Calculations on RbYMgTe3 [Cmcm] with r2SCAN+rVV10 yield a Pugh ratio (K/G) of 1.67, a longitudinal sound velocity vL of 2.93 km/s, a transverse sound velocity of 1.69 km/s, an average speed of sound of 1.88 km/s, a Debye temperature of 171 K and a minimum lattice thermal conductivity of 0.33 W/m-K.